At the DFT-r2SCAN level, solute Ir atoms in WC in P-6m2, hexagonal (rich limits set by the pure elements or spontaneous vacancies, ignoring other compounds) (remark: this method missed its lab check; this route is in doubt) shows an equilibrium activation energy of diffusion by C vacancies, from its most stable site (W-rich) of 10.69 eV and an equilibrium activation energy of diffusion by C vacancies, from its most stable site (C-rich) of 12.07 eV. According to optB86b-vdW on r2SCAN geometries, solute Os atoms in MoC in P-6m2, hexagonal (rich limits set by the pure elements or spontaneous vacancies, ignoring other compounds) (remark: the same calculation in r2SCAN missed its lab check; this route is in doubt) has an equilibrium activation energy of diffusion by C vacancies, from its most stable site (Mo-rich) of 9.55 eV and an equilibrium activation energy of diffusion by C vacancies, from its most stable site (C-rich) of 10.90 eV. According to DFT-r2SCAN, dissolved Ir in ZrC in Fm-3m (rich limits set by the pure elements or spontaneous vacancies, ignoring other compounds) (remark: this method missed its lab check) has an equilibrium activation energy of diffusion by C vacancies, from its most stable site (Zr-rich) of 2.50 eV and an equilibrium activation energy of diffusion by C vacancies, from its most stable site (C-rich) of 5.93 eV.